Formula	Symmetry	Case	Method	Remark	Result	experiment
monoclinic Mg5Hg	P2/m, monoclinic	-	revPBE+D3(BJ)	-	mean density of states in a window of roughly ±0.4 eV centred on E_F 0.352 states/eV per atom	-
orthorhombic Y3Pt2Ga9	Immm, orthorhombic	under biaxial strain of +0.5% in the (100) plane	DFT (PBEsol)	-	mean density of states in a window of roughly ±0.4 eV centred on E_F 0.333 states/eV per atom	-
monoclinic ZrTi7N8	P2/m, monoclinic	under uniaxial strain of +3.6% in the [001] direction, other dimensions fixed	AM05	-	mean density of states in a window of roughly ±0.4 eV centred on E_F 0.410 states/eV per atom	-
monoclinic HfZr2N3	P2/m, monoclinic	-	PBE+rVV10L	-	mean density of states in a window of roughly ±0.4 eV centred on E_F 0.310 states/eV per atom	-
NbW2MoS8	P3m1	-1.5% biaxial strain in the (0001) plane, other dimensions held	r2SCAN+D3(BJ)	-	mean density of states in a window of roughly ±0.4 eV centred on E_F 0.194 states/eV per atom; strain-induced change in total energy 7.966 meV atom⁻¹; average in-plane normal stress (+ tensile, − compressive) -4.621 GPa	-
monoclinic NbWTi2O8	Cm, monoclinic	under biaxial strain of +1% in the (001) plane	WC	-	mean density of states in a window of roughly ±0.4 eV centred on E_F 0.220 states/eV per atom	-
W3Mo5N8	P-3m1	-3% biaxial strain in the (0001) plane, other dimensions held	DFT (PBE)	-	mean density of states in a window of roughly ±0.4 eV centred on E_F 0.363 states/eV per atom	-
orthorhombic MnPO4 (manganese(III) phosphate)	Cmcm, orthorhombic	under biaxial strain of -1% in the (001) plane	DFT (PBE)	-	mean density of states in a window of roughly ±0.4 eV centred on E_F 0.133 states/eV per atom; spin polarization ratio near the Fermi energy 99.88 %; maximum local spin moment 3.669 μB; strain-induced change in total energy 1.924 meV atom⁻¹; average in-plane normal stress (+ tensile, − compressive) -2.348 GPa	-
W8SiCN6	Fmm2	-3% uniaxial strain along [100]	WC	-	mean density of states in a window of roughly ±0.4 eV centred on E_F 0.419 states/eV per atom	-
orthorhombic Pd2Ge	Pnma, orthorhombic	-	DFT (PBEsol)	-	mean density of states in a window of roughly ±0.4 eV centred on E_F 0.215 states/eV per atom	-
orthorhombic ZnBi	Pbca, orthorhombic	under biaxial strain of +4.5% in the (001) plane	DFT-LDA	-	mean density of states in a window of roughly ±0.4 eV centred on E_F 0.166 states/eV per atom; strain-induced change in total energy 25.89 meV atom⁻¹; average in-plane normal stress (+ tensile, − compressive) 3.281 GPa	-
cubic Mn3S4	Fd-3m, cubic	-	DFT (PBE)	not the ground state	mean density of states in a window of roughly ±0.4 eV centred on E_F 0.784 states/eV per atom; spin polarization ratio near the Fermi energy 7.59 %; maximum local spin moment 4.019 μB	-
trigonal Sn3MoSe4Te4	P3m1, trigonal	-	SCAN	-	mean density of states in a window of roughly ±0.4 eV centred on E_F 0.452 states/eV per atom	-
orthorhombic TaNbS5	Imma, orthorhombic	under 0.5 GPa pressure	DFT (PBE)	doubtful: the average over energy may be far from the value at the Fermi level itself, and can even change the other way	mean density of states in a window of roughly ±0.4 eV centred on E_F 0.419 states/eV per atom	-
tetragonal FeCu3Co4Mn4Ni4	I4mm, tetragonal	-	BLYP	-	mean density of states in a window of roughly ±0.4 eV centred on E_F 0.946 states/eV per atom; spin polarization ratio near the Fermi energy -4.71 %; maximum local spin moment 2.866 μB	-
PtNi7Ge2Si6	Pm	-	RPBE	-	mean density of states in a window of roughly ±0.4 eV centred on E_F 0.289 states/eV per atom	-
CuCr2Se4	Fd-3m	-	WC	-	mean density of states in a window of roughly ±0.4 eV centred on E_F 0.340 states/eV per atom; spin polarization ratio near the Fermi energy 66.58 %; maximum local spin moment 2.625 μB	ordered moment = 2.3179 μB (spinel, for Cr, 298 K, B site)
monoclinic Au2CuSn3	C2/m, monoclinic	under biaxial strain of -3.6% in the (100) plane	WC	-	mean density of states in a window of roughly ±0.4 eV centred on E_F 0.366 states/eV per atom	-
Zr4SiC	Imma	-	DFT (PBE)	-	mean density of states in a window of roughly ±0.4 eV centred on E_F 0.650 states/eV per atom	-
hexagonal W3ZrS4Se4	P-6m2, hexagonal	-	PBE+D3(BJ)	-	mean density of states in a window of roughly ±0.4 eV centred on E_F 0.232 states/eV per atom	-
MoTi3V2N6	Pmm2	on the lattice of ZrTi3V2N6	WC	-	mean density of states in a window of roughly ±0.4 eV centred on E_F 0.634 states/eV per atom	-
orthorhombic Ti3VO8	Immm, orthorhombic	[010] axis strained uniaxially by +1%	DFT (PBE)	doubtful	mean density of states in a window of roughly ±0.4 eV centred on E_F 0.282 states/eV per atom; spin polarization ratio near the Fermi energy 90.65 %	-
TaMo3S8	P-6m2	-1% biaxial strain in the (0001) plane	r2SCAN+D3(BJ)	-	mean density of states in a window of roughly ±0.4 eV centred on E_F 0.164 states/eV per atom; strain-induced change in total energy 3.269 meV atom⁻¹; average in-plane normal stress (+ tensile, − compressive) -2.964 GPa	-
Li3Ni3AgO8	R-3m	at 15 GPa	LDA (VWN)	-	mean density of states in a window of roughly ±0.4 eV centred on E_F 0.552 states/eV per atom; spin polarization ratio near the Fermi energy 45.26 %; maximum local spin moment 0.561 μB	-